Sr2PbSnO6 (P21/c)
functional: PBEsol+D3(BJ)
hole conductivity effective mass (directional harmonic mean): 2.066 m₀

Cs4Li4SeS3 (Cm)
functional: r2SCAN
hole conductivity effective mass (directional harmonic mean): 1.467 m₀

Cd2ZnSeTe2 (I-4m2)
functional: optB88-vdW
hole conductivity effective mass (directional harmonic mean): 0.123 m₀
isotropic shear modulus μ (Hill approximation): 14.84 GPa
VRH Young's modulus: 39.77 GPa
C11: 65.35 GPa
C12: 22.90 GPa

Cs2Au4AsP (Amm2)
functional: N12
remark: doubtful
hole conductivity effective mass (directional harmonic mean): 0.177 m₀

Mg2BrI3 (Pm)
functional: r2SCAN+rVV10
hole conductivity effective mass (directional harmonic mean): 0.708 m₀

CoRh3As4P4 (P1)
functional: WC
hole conductivity effective mass (directional harmonic mean): 0.236 m₀

Ca6HfSe2S6 (Fm-3m)
functional: HSE06
hole conductivity effective mass (directional harmonic mean): 0.615 m₀
mixing energy relative to Ca6HfS8 and Ca6HfSe8 in the Fm-3m structure: 12.49 meV atom⁻¹

Ga3TeSeS (Cm)
functional: MS1
hole conductivity effective mass (directional harmonic mean): 0.467 m₀